Computed values

- rhombohedral Ta₂Nb₃W (space group R-3m): HSE calculated bandgap energy 0.00 eV
- monoclinic Ba₂Sr₂CaO₅ (space group Cm): vdW-DF3-opt2 calculated bandgap energy 2.44 eV